bare (0001)-oriented ruthenium surface, surface Ru atom (bonded to H and 9 Ru, and to C of the adsorbate; level with the adsorbate-free surface's top heavy atom) beside reacted tricarbonyl(2,3-dimethylbutadiene)ruthenium (split into C8H10O2Ru (on Ru) and CO (on Ru)), adsorbed at a surface density of 0.99 × 10¹⁴ per cm² by r²SCAN on r²SCAN+rVV10 geometries (remark: other products may be lower) -> Bader charge of Ru (ground state) 0.04 e, Bader charge of Ru (with the core hole, counting its charge) -0.24 e